First-principles data

Within LDA, intermetallic Mg$_2$Sc$_2$Ag$_3$Zn (space group P$\bar{4}$m2, no. 115) is found to have a mean density of states in a window of roughly ±0.4 eV centred on E$_F$ of 0.598 states/eV per atom.
A neutral Mo vacancy defect in C$_4$MoSi$_3$ (space group Pmm2, no. 25) (32 atoms per supercell, pure elements as reference) was studied in MS-PBEl (remark: doubtful: it includes the strain energy of another functional's geometry), where its E$_{form}$ equals 2.14 eV.
A Na dopant on a Ca site in barium calcium bismuth oxide (Ba$_2$CaBiO$_6$) (space group R$\bar{3}$, no. 148) (1 in every 4 substituted) was studied in r2SCAN, where its substitution energy E$_{sub}$ equals 5.43 eV.
Within HSE06, In3GaP3Sb (space group Amm2) is found to have a calculated E$_g$ of 0.85 eV.
A neutral O vacancy defect in potassium dithiomolybdate (K$_2$MoO$_2$S$_2$) (space group C2/c, no. 15) (supercell size: 28 atoms) was studied in HSE06, where its average outward relaxation of the first-neighbor shell around the defect equals 0.219 Å and its maximum host-atom displacement equals 1.367 Å.
Within HSE06, magnesium hafnium platinum antimonide (MgHfPt$_2$Sb$_2$) (space group Fdd2, no. 43) is found to have a calculated E$_{LUMO}$ − E$_{HOMO}$ of 0.182 eV.
Ba2CdS3 (space group Pnma) was studied in HSE06, where its calculated largest gap near E$_F$ equals 3.187 eV and its calculated E$_{LUMO}$ − E$_{HOMO}$ equals 3.187 eV.
Ba$_4$Hf$_2$S$_{12}$TiZr (space group I4mm, no. 107) was studied in PBEsol (remark: doubtful: the cell and its end members may not have kept one structure), where its ΔE$_{mix}$ vs. P4mm Ba$_2$HfTiS$_6$ and P4mm Ba$_2$HfZrS$_6$ equals 4.314 meV/atom.
the intermetallic CaTaIr (1 0 1) surface (space group P4/nmm, no. 129) (film 11.2 angstroms in thickness) was studied in vdW-DF-C09, where its mean density of states in a window of roughly ±0.2 eV centred on E$_F$ equals 0.913 states/eV per atom.
Within r2SCAN+D3(BJ), a Bi dopant on a S site (site 4 of 4) in Cd$_4$HgS$_4$Se (space group P1, no. 1) (1 in every 12 substituted) is found to have a total spin moment per cell of 1 μB and a maximum local spin moment of 0.267 μB.
A neutral Co-on-Nb antisite in intermetallic NbRhCoGa (space group I$\bar{4}$m2, no. 119) (supercell size: 32 atoms) was studied in HSE12s, where its mean density of states in a window of roughly ±0.4 eV centred on E$_F$ equals 0.203 states/eV per atom.
Sn substituting for Sb (site 2 of 3) in In6Ga2As5Sb3 (space group Cm) (1 in 6) was studied in PET-OMAD-S+D3(BJ) (machine-learned potential), where its substitution energy E$_{sub}$ equals 0.62 eV.
A free-standing 2D crystal of silicon ditelluride (SiTe$_2$) (space group P2$_1$/c, no. 14) (number of layers: 2) was studied in PBEsol, where its EA equals 3.94 eV.
An Y dopant on a La site (site 4 of 4) in barium lanthanum oxide (Ba$_3$La$_4$O$_9$) (space group R3, no. 146) (1 in every 8 substituted) was studied in vdW-DF3-opt2 (remark: doubtful: it includes the strain energy of another functional's geometry), where its substitution energy E$_{sub}$ equals -0.93 eV.
Within r2SCAN, ordered In$_{0.75}$Ga$_{0.25}$Sb (space group Pm$\bar{3}$m, no. 221) is found to have a ΔH$_f$ of 0.01 eV per atom.
Within PBEsol, the intermetallic Pd$_8$Sn (1 1 0) surface (space group I4/mmm, no. 139) (film 11.7 angstroms in thickness) is found to have an electron work function of 5.07 eV.